HgIrLi2 (I4/mmm) by SG4 => DOS within ~0.2 eV of EF 0.391 states/eV per atom
Hf2ZnAl (Pmmm) by SOGGA => DOS within ~0.2 eV of EF 0.690 states/eV per atom, average electron speed at the Fermi level 3.551 10⁵ m/s